Computed values

Task: estimate the r2SCAN+rVV10//rev-vdW-DF2 result for cyclo[CH2CHCHCHCHCH] adsorbed on Si-terminated TiSi(210) (axes b < c < a) (remark: the same calculation in rev-vdW-DF2 missed its lab check).
Answer: formation energy (reference species: CH4(g), H2(g)) 6.80 eV

Q: What does rev-vdW-DF2 give for C atom adsorbed on Ru(10-15) at a CO precoverage of 8.9 nm⁻² (in-plane cell area 1.35 nm²) (remark: this method missed its lab check on clean surfaces; the search may have missed a lower arrangement of the layer)?
A: The formation energy (reference species: CH4(g), H2(g)) is 1.06 eV and the weakening of adsorption relative to the clean surface (positive if weaker) is 0.03 eV.